Computed values

Crystal, Space group, Case, Theory, Remark, ΔE relative to the B1 phase [meV atom⁻¹]
CaO, Pm-3m, -, HSE12s, doubtful: it includes the strain energy of another functional's geometry, 502.1
CsCl-type strontium telluride, Pm-3m, -, PBEsol, -, 210.5
MgO, Pm-3m, -, LDA, doubtful: it includes the strain energy of another functional's geometry, 752.6
α-tin(II) telluride, -, -, MS2, -, 0.00
hexagonal titanium mononitride, P6₃/mmc, starting from the P63/mmc structure, GFN1-xTB (tight binding), doubtful: it relaxed to a cell whose proportions differ from the given one's by over 8%, 165.4
zinc-blende strontia, F-43m, -, PBEsol, -, 183.1